Compound, Functional, Remark, 0 K dissociation energy [eV]
the gas-phase dissociation Ti(OMe)3(OSiMe3)⁻ → Ti(OMe)3⁻ + OSiMe3, ωB97M-V//ωB97X-D3(BJ), not checked against measurements, 5.27